Simulation summary

crystal & space group & method & states at the Fermi level [per eV per atom] \\
\hline
La₂Ag₃AuSn₄ & P4̄m2 & DFT (r2SCAN) & 0.42 \\
NbW₂Se₂S₄ & R3m & r2SCAN+rVV10 & 0.056 \\
Zr₄Ta₂In₃N₃ & C2/c & DFT (r2SCAN) & 0.38 \\
Ti3TaMn & C2/m & DFT (r2SCAN) & 0.97 \\
AgMnOSe & P4/nmm & DFT (r2SCAN) & 0.27 \\
BaYbCdP₂ & Cmc2₁ & r2SCAN+rVV10 & 0.20 \\
Ca3Ni2Ge4 & C2/m & DFT (r2SCAN) & 0.48 \\
Sr₂BiPdO₆ & P2₁/c & DFT (r2SCAN) & 0.18 \\
Sr3Pd2As3 & Cmcm & r2SCAN+rVV10 & 0.27 \\
Hf₃TiN₄ & R3̄m & DFT (r2SCAN) & 0.32 \\
La₄Ni₄Bi₃Sb₅ & P4̄m2 & r2SCAN+rVV10 & 0.63 \\
NbPdGa & P63/mmc & DFT (r2SCAN) & 0.59 \\
Pr₂Re₃B₆ & C2/c & DFT (r2SCAN) & 0.40 \\
Ba2MgAu4Ge3 & P-4m2 & DFT (r2SCAN) & 0.37 \\
Mg₃Rh₂Ga₉ & Immm & DFT (r2SCAN) & 0.27 \\
VAl₅ & P6₃22 & DFT (r2SCAN) & 0.47 \\